{"compound": "CaTiN2", "space_group": "Pmmn", "system": "silicon substitutional on nitrogen (6-fold site), sublattice concentration 1/16", "method": "r2SCAN+D3(BJ)", "theoretical HOMO-LUMO gap [eV]": 0.148}
{"compound": "stannite-type Cu2ZnGeSe4", "system": "tin substitutional on copper, sublattice concentration 1/8", "method": "HSE06", "theoretical HOMO-LUMO gap [eV]": 0.000}
{"compound": "Ga7P3As2Sb2", "space_group": "Cm", "system": "neutral P vacancy (site 2 of 3), 42-atom cell", "method": "HISS", "remark": "doubtful: the moment doesn't fit the electron count, so bands are partly filled on this k-mesh", "theoretical HOMO-LUMO gap [eV]": 0.000, "total spin magnetic moment of the cell [Bohr magnetons]": 1.503, "largest local spin magnetic moment μ_spin [Bohr magnetons]": 0.085}
{"compound": "In3Ga3As2Sb4", "space_group": "Cm", "system": "neutral In-on-Sb antisite (next to 4 In), 36-atom cell", "method": "HSE06", "theoretical HOMO-LUMO gap [eV]": 0.000}